ordered CdAl0.75Ga0.25BiTe (R3m)
functional: DFT-PBEsol
mixing energy relative to CdGaBiTe and CdAlBiTe in the R3m structure: 0.675 meV atom⁻¹